YbPt2B (P6222) by r2SCAN+SOC → electronic DOS in a window of about ±0.4 eV centered on the Fermi energy 2.724 states/eV per atom
Sc2VC2 (#15), (1 1 0) slab, 9.1 Å film by DFT-HSE06 → E_vac − EF 2.55 eV
InAsO4 (#141) by DFT-HSE06 → atomic volume 12.1 A^3/atom
Y2PtGa2 (C2/m) by PET-OMAD-S (machine-learned potential) → bulk elastic modulus 86 GPa
ScHf6N8 (#225), O(i)^{0} defect, 30-atom cell, from the pure elements by DFT-r2SCAN → formation energy E_f 0.93 eV
BaAlSiF (#129), (1 0 0) slab, 8.4 Å film by DFT-r2SCAN → average nearest-neighbor distance ⟨dNN⟩ 2.516 Å, film thickness (nucleus to nucleus) 6.530 Å, minimum distance between any two atoms 2.431 Å
Y2Ni4GeSb3 (#21) by DFT-PBEsol → electronic DOS in a window of about ±0.4 eV centered on the Fermi energy 0.460 states/eV per atom
CrCl2I (#63) by optPBE-vdW (remark: not the ground state) → atomic volume 29.2 A^3/atom
ScFe8Al3 (#156), Ga(Al) defect (next to 4 Al and 12 Fe), 1 in 9 by DFT-PBEsol → electronic DOS in a window of about ±0.4 eV centered on the Fermi energy 1.076 states/eV per atom, spin polarization near the Fermi level -0.35 %, total spin moment per cell 24.1 μ_B, maximum local spin moment 1.310 μ_B
tetragonal Heusler FeRh2Sn, (1 0 0) slab, 4.1 Å film by HSE03 (remark: doubtful: it includes the strain energy of another functional's geometry) → specific surface energy 1.80 J/m2
InGaSTe, ultrathin sheet by DFT-HSE06 → calculated maximum gap around the Fermi energy 2.320 eV, calculated electronic gap between occupied and empty levels 2.320 eV
Rh2AgSi (#123), (1 1 0) slab, 8.1 Å film by DFT-PBEsol → calculated band gap 0.00 eV
In7NiSe8 (#156), close pair by r2SCAN+rVV10 → lattice constant a 7.977 Å, lattice parameter c 16.72 Å, shortest Ni–Ni distance 3.416 Å
NiV2O6 (#38), (0 1 0) slab, 10.7 Å film by mBEEF → ionization potential 7.96 eV
Sc2InSe (#166), (11-20) slab, 7.3 Å film by DFT-HSE06 → electronic DOS in a window of about ±0.2 eV centered on the Fermi energy 0.651 states/eV per atom
LiCl (#194), (11-20) slab, 10.6 Å film by SCAN → conduction band minimum below the vacuum level 1.46 eV
IrAlO4 (#109) by DFT-r2SCAN → ΔEf -1.88 eV/atom
NbWS3Se, ultrathin sheet by rev-vdW-DF2 (remark: doubtful) → E_vac − EF 5.97 eV
WMo5Co7 (#160), Nb(W) defect, 1 in 4 by DFT-r2SCAN → electronic DOS in a window of about ±0.4 eV centered on the Fermi energy 1.061 states/eV per atom, spin polarization near the Fermi level -21.41 %, maximum local spin moment 1.871 μ_B
AgInSe2 (#160), (11-20) slab, 6.5 Å film by r2SCAN+D3(BJ) → specific surface energy 0.40 J/m2
Y2TeS (#194), N(S) defect, 1 in 8 by DFT-HSE06 → ΔE_sub 1.59 eV
Sr2CdO3 (P-3m1), (10-10) surface, 9.2 Å film by DFT-PBEsol → ionization potential 4.09 eV
Np2Pt2In (#127) by PBEsol+SOC (remark: not the ground state) → electronic DOS in a window of about ±0.4 eV centered on the Fermi energy 2.354 states/eV per atom, maximum local spin moment 3.023 μ_B, largest orbital moment magnitude on any atom 3.118 μ_B
RbLi2F3 (#71), (1 0 0) slab, 5.8 Å film by r2SCAN+SOC → specific surface energy 0.48 J/m2